Computed values

[DFT (PBEsol)] MnCoNi2 (No. 47), -1.6% (001) biaxial strain (remark: not the ground state): net magnetization = 1.29 μB per atom
[DFT (PBEsol)] hcp Y (P63/mmc): lowest zone-center optical phonon frequency (negative if imaginary) = 89.94 cm^-1
[DFT (r2SCAN)] Ta2Ag (No. 65): ΔH_f = 0.33 eV/atom
[vdW-DF] Mg2PdAl (No. 216), using the Li2PdAl cell parameters: average DOS within approximately ±0.2 eV of the Fermi level = 0.233 states/eV per atom, Fermi velocity averaged over the Fermi surface = 10.68 10⁵ m/s